(110)-oriented cubic V surface in Im-3m, #229, 10.5 Å film by DFT-r2SCAN -> workfunction 4.87 eV [measured: V (bcc, Im-3m): work function 4.09 eV (thermionic emission)]
MgZnO2 in Pmc21 by HSE06@PBE -> theoretical band gap E$_g$ 3.87 eV [measured: Mg0.5Zn0.5O (alloy): band gap 4.5 eV (film)]
MoPI in P63mc by PBE+D3(BJ) -> elastic constant C$_{33}$ 151.6 GPa, elastic constant C$_{44}$ 44.75 GPa
tetragonal ordered In$_{0.5}$Ga$_{0.5}$Bi in P-4m2, #115, tin at the gallium position ($\mathrm{Sn_{Ga}}$), 12.5% Sn by DFT (LDA) (remark: doubtful: the k-mesh, or the interpolation on it, may be too coarse) -> D(E) averaged from about 0.4 eV below to about 0.4 eV above E$_F$ 0.367 states/eV per atom
orthorhombic PdS$_2$ (palladium sulfide) in Pbca, #61 by WC (remark: doubtful) -> D(E) averaged from about 0.4 eV below to about 0.4 eV above E$_F$ 0.290 states/eV per atom
InGa2Sn3 in I-4m2 by DFT-PBE -> D(E) averaged from about 0.4 eV below to about 0.4 eV above E$_F$ 0.573 states/eV per atom, max. Γ phonon freq. (computed cell) 151.0 1/cm
monoclinic intermetallic Na$_6$ZnSn$_2$ in C2/m, #12, antimony at the tin position ($\mathrm{Sb_{Sn}}$), 12.5% Sb by DFT (LDA) -> D(E) averaged from about 0.4 eV below to about 0.4 eV above E$_F$ 0.184 states/eV per atom
matlockite-type ClFSr in P4/nmm, #129 by HSE06@PBE -> theoretical direct gap E$_g$,dir 7.335 eV